{"formula": "Ti₂SeS", "sg": "No. 187", "case": "2 + 2 superlattice", "xc": "PET-OMat-S (machine-learned potential)", "average volume per atom [A^3/atom]": 16.1}
{"formula": "CdZn₂SeTe₂", "sg": "No. 21", "xc": "PET-OMat-S (machine-learned potential)", "bulk elastic modulus [GPa]": 47}
{"formula": "Re₂AlGaSi₂", "sg": "No. 11", "case": "2 + 2 superlattice", "xc": "DFT (PBEsol)", "heat of formation [eV/atom]": -0.44}
{"formula": "Co3Ru3Al5Ge", "sg": "Cmm2", "case": "1 + 1 superlattice", "xc": "v2-sregTM", "computed energy gap [eV]": 0.00}
{"formula": "LaCuSi", "sg": "P63/mmc", "xc": "MACE-MPA-0 (machine-learned potential)", "bulk elastic modulus [GPa]": 64}
{"formula": "MoWPt₄Co₂", "sg": "No. 38", "case": "1 + 1 superlattice", "xc": "DFT (PBEsol)", "heat of formation [eV/atom]": -0.21}
{"formula": "K₂ScInO₄", "sg": "No. 164", "case": "1 + 1 superlattice", "xc": "LDA (VWN)", "me* [m₀]": 0.44}
{"formula": "MoAs (molybdenum monoarsenide)", "sg": "No. 109", "xc": "r2SCAN meta-GGA", "density of states within about 0.4 eV of the Fermi energy [states/eV per atom]": 0.623, "polycrystalline shear modulus in the Voigt-Reuss-Hill approximation [GPa]": 96.03, "polycrystalline Young's modulus (Hill) [GPa]": 247.8, "c11 [GPa]": 326.9, "c12 [GPa]": 156.3, "c13 [GPa]": 139.4}